{"compound": "ZrSn2C3", "space_group": "Imm2", "method": "PBEsol", "polycrystalline transverse sound velocity [km s⁻¹]": 2.848, "Debye temperature (elastic) [K]": 376.7}